Computed values

HfRh3 [Pm-3m], Ti on the Hf site (Ti(Hf)), 1/8 substitution; rev-vdW-DF2; density of states N(E) averaged over approximately EF ± 0.4 eV 0.926 states/eV per atom